Simulation summary

r²SCAN+rVV10 predicts that Ag2AuSbSe4 (I-4) has a distance between the nearest antimony and selenium atoms of 2.55 Å, a distance between the nearest gold and selenium atoms of 2.57 Å and a distance between the nearest silver and selenium atoms of 2.62 Å.
DFT (r2SCAN) predicts that Ti8RhCu3 (P4/mmm) has a worst-axis resistivity scaling figure of merit ρ0 × λ of 68.4 ×10⁻¹⁶ Ω m².